We ran HSE06 on r2SCAN geometries on an O atom (bonded to 2 In, 1 Ga and 1 Zn; 2.89 Å from the defect) at interstitial H (charge -1; as H on metal; nearest metals Zn at 1.6 Å, In at 2.3 Å, In at 2.6 Å, Ga at 3.4 Å and In at 3.6 Å) in In-Ga-Zn oxide (amorphous, 2:2:1 metal atomic ratio) (remark: such values missed their lab check; a learned potential made the glass; usually not the lowest form at this charge; the sign means little, as η is near 1) and found that its ¹⁷O C_Q is 1.87 MHz.

When a Ga atom (bonded to 4 O; 3.44 Å from the defect) at an O vacancy (charge +2; the missing O was bonded to 1 Ga and 2 Zn; nearest metals Zn at 2.5 Å, Zn at 2.5 Å, Ga at 2.9 Å, Ga at 3.1 Å and Ga at 3.4 Å) in amorphous Ga-Zn-O with Ga:Zn = 1:2 is calculated with HSE06 on r2SCAN geometries (remark: such values missed their lab check; a learned potential made the glass; includes a lasting rearrangement of the glass; the sign means little, as η is near 1), the ⁷¹Ga NMR quadrupolar coupling parameter C_Q is 12.2 MHz.

We ran CCSD(T)//ωB97X-D3(BJ) on the gas-phase ion-pair formation e⁻ + tBuCOOH → (CH3)3CCO⁺ + OH⁻ + e⁻ (parent molecule: pivalic acid) (remark: not checked against measurements) and found that its thermochemical threshold Eth(0 K) is 9.25 eV.

We ran r2SCAN-D4/SMD//B3LYP-D4 on the aqueous cleavage of the Si-Si bond of SiF2-Si on an edge of a ten-atom cage cut from silicon and capped with H, as on a (100) face (a cluster model of silicon) by F⁻ (3 further explicit waters, etchant at 1 mol/L, associative path) (remark: this method missed its lab check; the change with temperature is unreliable) and found that its log10 of the Eyring rate constant per bond (s⁻¹) at 80 °C and 1 M etchant is 5.4.

We ran ωB97M-V//r2SCAN+rVV10 on the reaction Al* + 3 F* + 3 HI(g) → Al vacancy + AlI3(g) + 3 HF(g) at a top Al atom (originally bonded to 5 F) on glassy AlF3 (1.39 nm² cell) (remark: r2SCAN+rVV10 missed its lab check on which materials etch; one site of one small amorphous model) and found that its overall ΔE per removed atom is 5.17 eV.

We ran r2SCAN+rVV10 on a surface Si atom (bonded to 3 N, and to C of the adsorbate; 0.3 Å below the adsorbate-free surface's top heavy atom) beside the adsorbed product of the step SiMe3(NMe2) → SiMe3* + NMe2* on bare (0001) face of beta-Si3N4 (coverage 0.67 per nm²) (remark: the surface is metastable, as it has a lower form; the product may have lower forms) and found that its shortest Si-N bond distance is 1.61 Å, its maximum Si–N bond length is 1.78 Å and its surface–adsorbate Si–C bond length is 2.18 Å.

When an O atom (neighbours Ga at 1.93 Å (which has 4 O), Zn at 2.00 Å (4 O), Zn at 2.00 Å (4 O), In at 2.51 Å (5 O); 2.87 Å from the defect) at an O vacancy (charge +2; the missing O was bonded to 1 In and 2 Zn; nearest metals In at 2.3 Å, Zn at 2.6 Å, Zn at 2.9 Å, Zn at 2.9 Å and Zn at 3.1 Å) in In-Ga-Zn oxide (amorphous, 1:3:6 metal atomic ratio) is calculated with LAK on r2SCAN geometries (remark: such values missed their lab check; a learned potential made the glass; the sign means little, as η is near 1), the ¹⁷O C_Q is -2.26 MHz and the ηQ is 0.94.

We ran r2SCAN+rVV10 on a free-standing (111) film of 5 cation layers cut from polar orthorhombic (Pca21) Hf0.5Zr0.5O2 (polar axis c, Hf and Zr in alternate planes, with 1 HF taken up on each face per 45 Å² cell) (remark: not checked against measurements) and found that its bulk energy of the parent phase with respect to monoclinic P21/c bulk is 38.7 meV per cation.

When an ordered monolayer of the thiol C6HF5S (R-SH → RS* + H*, R = pentafluorophenyl, H* on a surface anion) on clean monoclinic HfO2(-111) (2.29 molecules per nm², 1 per cell) is calculated with BEEF-vdW on rev-vdW-DF2 geometries (remark: this kind of calculation missed its lab check; such changes were mostly too negative), the coating-induced vacuum level shift without band bending is 0.28 eV.

We ran harmonic transition-state theory on r2SCAN+rVV10//rev-vdW-DF2 on the reaction SiClF2* → SiClF* + F* on Si-terminated CoSi2(111) (remark: the same calculation in rev-vdW-DF2 missed its lab check on barriers) and found that its log10 k_fwd (s⁻¹) at 200 °C is 6.5, its log10 k_fwd (s⁻¹) at 300 °C is 7.6, its log10 k_fwd (s⁻¹) at 400 °C is 8.3 and its log10 of the reverse rate constant in s⁻¹ at 300 °C, per site at unit coverages is 10.7.

We ran r2SCAN + dilute-defect thermodynamics on Si_{Zr} in SiZr (No. 63) (remark: not checked against measurements) and found that its apparent defect formation energy at 300 °C, stoichiometric composition is 3.29 eV, its effective defect formation energy E_f,eff from the local Arrhenius slope of concentration at 300 °C, off-stoichiometric with 0.2 at.% excess Si is 0.00 eV and its effective defect formation energy E_f,eff from the local Arrhenius slope of concentration at 300 °C, off-stoichiometric with 0.2 at.% excess Zr is 7.83 eV.

We ran HSE06 ΔSCF on r2SCAN geometries on an In atom (with a share of the trapped electrons; neighbours O at 2.09, 2.22, 2.23 and 2.31 Å; nearest metal In at 2.80 Å; 2.11 Å from the defect) at an O vacancy holding one H (charge -1; as H on metal; the missing O was bonded to 3 In; nearest metals In at 2.1 Å, In at 2.1 Å, In at 2.3 Å, In at 3.5 Å and Zn at 3.5 Å) in amorphous In-Zn-O with In:Zn = 1:5 (remark: not checked against measurements; a learned potential made the glass; it may ionize in a larger cell; metals trap two of the electrons, and in HSE06 such forms are almost never as stable as charge +1; without the cell's charged background, about 0.2 eV higher per unit of positive charge) and found that its EB(In 3d) − ⟨EB(In 3d, defect-free film)⟩ is -0.57 eV.